Calculated properties

We ran DFT-r2SCAN on Li migration by the interstitial mechanism in MoC [P-6m2] and found that its Q$_{Bader}$(Li), lowest-energy state is 0.75 e, its m_Li, lowest-energy state is 0 Bohr magnetons, its ground-state relaxation volume is 6.1 Å^3, its closest Li-C contact in the lowest-energy structure is 1.77 Å and its closest Li-Mo contact in the lowest-energy structure is 2.25 Å.

We ran harmonic transition-state theory on RPBE//rev-vdW-DF2 on scission of surface-bound CNH into surface-bound NH and a carbon adatom on the Si/Ti termination of Ti$_{5}$Si$_{3}$(0001) (remark: the program warned about an electronic state; an adsorbed atom has sunk below the surface; no saddle was found on the path) and found that its log10 of the reverse rate constant in s⁻¹ at 300 °C, per site at unit coverages is -16.8.

We ran DFT-r2SCAN on the iron-beryllium pair (Fe$_{Ga}$–Be$_{i}$) in wurtzite gallium nitride [P6$_{3}$mc] (charge 0, Cs symmetry, local vibrational mode: the 4th highest of 4 found about its light atoms, in a phonon gap) and found that its proportion of the vibrational mode's kinetic energy localised on the beryllium of the defect is 0.50, its fraction of the mode's kinetic energy on a Fe atom 2.04 Å from the defect's Be atom is 0.07 and its angle between the c axis and the displacement of the defect Be atom is 89 degrees.

We ran DFT-r2SCAN on H_i defect in amorphous In-Al-Zn oxide, cation ratio In:Al:Zn = 3:1:2 (0 charge state, H–Zn bond lengths 1.67 Å and 1.71 Å, shortest H···O distance 2.50 Å) (remark: a learned potential made the glass) and found that its H Bader charge is -0.24 e.